Simulation summary

crystal & symmetry & functional & result \\
\hline
Bi2Se2S & R-3m & HSE06 & theoretical least direct gap 0.87 eV \\
orthorhombic rubidium monofluorophosphate & No. 62 & HSE06+D3 & formation energy -2.58 eV/atom \\